DFT results

clean ruthenium (0001) surface, reaction RuCpEt(CO)2 → C9H9O2Ru* + H* (by C-H scission; RuCpEt(CO)2 = dicarbonyl(cyclopentadienyl)(ethyl)ruthenium) at a full inhibitor layer of acetylacetone (enol) (bound by Hacac → C5H7O2* + ½ H2; 2.5 per nm²), less one molecule per cell,, 1.57 nm² cell by r²SCAN+rVV10 => C–H distance between the reacting atoms in the transition state 1.32 Å, H–Ru distance between the reacting atoms in the transition state 1.73 Å, C–Ru distance between the reacting atoms in the transition state 2.21 Å